- orthorhombic MnRe5Cd2Ge4 (Cmmm): MACE-MPA-0 (machine-learned potential) (remark: not the ground state; doubtful: the cell and its end members may not have kept one structure) alloy formation enthalpy from the P6/mmm parent compounds Mn3CdGe2 and Re3CdGe2 -13.47 meV atom⁻¹
- orthorhombic Mn2ReCdGe2 (Cccm): optB86b-vdW (remark: doubtful: it includes the strain energy of another functional's geometry) alloy formation enthalpy from the P6/mmm parent compounds Mn3CdGe2 and Re3CdGe2 14.15 meV atom⁻¹